DFT results

We ran DFT-PBEsol on pseudomorphic 2 ML Pt/Ru(0001) (remark: the added element's arrangement is assumed) and found that its E_vac − E_F is 5.85 eV. When Sn on W's site beside a vacancy of S in free-standing monolayer 2H-WS2 is calculated with dielectric-dependent range-separated hybrid r²SCAN, the highest thermodynamically stable charge state is 1 e and the lower limit of the stable charge-state range is -2 e.